Computed values

NaCa2PuF8 in I4/mmm by DFT (r2SCAN) -> sizes of spin moments (with spin-orbit coupling, Pu) 4.32 μB, net spin moment (with spin-orbit coupling) 4.89 μB per formula unit
Ca6Cu2Ga in Immm by DFT (r2SCAN) -> plasma frequency 2.31 eV, rms Fermi velocity 3.07 ×10⁵ m/s, resistivity times mean free path 32.5 ×10⁻¹⁶ Ω m², lowest plasma frequency 1.73 eV, highest plasma frequency 3.07 eV, resistivity times mean free path along best axis 21.0 ×10⁻¹⁶ Ω m²
ordered SrSe0.25S0.75 in Pm-3m by r2SCAN+rVV10 -> energy of formation -2.45 eV/atom
BiSn5Se7 in Cmcm by r2SCAN+rVV10 -> field gradient Vzz (Bi) -9.53 ×10²¹ V/m², field gradient's asymmetry (Bi) 0.47, quadrupole coupling size (Bi) 97.2 MHz, highest NQR line (Bi) 15.9 MHz
DyRh2B2C in I4/mmm by DFT (r2SCAN) -> field gradient Vzz (C) -2.79 ×10²¹ V/m², field gradient's asymmetry (C) 0.00
Sc4RuRh2Sn in R-3m by DFT (r2SCAN) -> electrons per atom (filled shells, Sn 5s) 1.4, band centre from the Fermi level (filled shells, Sn 5s) -8.13 eV, electrons per atom (filled shells, Sn 5p) 3.2, band centre from the Fermi level (filled shells, Sn 5p) -2.99 eV
Rh6Zn5In in Immm by DFT (r2SCAN) -> mean Bader basin volume (Rh) 16.5 Å³, mean Bader basin volume (Zn) 10.7 Å³, mean Bader basin volume (In) 13.5 Å³
HgMnTeO6 in P312 by r2SCAN+U -> field gradient Vzz (O) -10.9 ×10²¹ V/m², field gradient's asymmetry (O) 0.57, quadrupole coupling size (O) 6.75 MHz, highest NQR line (O) 1.92 MHz